DFT results

| formula | symmetry | method | result |
|---|---|---|---|
| RaSrNBr | R-3m | DFT-HSE06 | calculated minimum direct band gap 2.31 eV; calculated SOC-corrected band gap 2.10 eV |
| Mg2TeO5 | C2/c | DFT-HSE06 | calculated energy band gap 4.40 eV |
| cubic ZnZrF6 | - | DFT-r2SCAN | calculated energy band gap 6.80 eV |
| MnF3 | C2/c | r2SCAN+U | calculated minimum direct band gap 0.74 eV |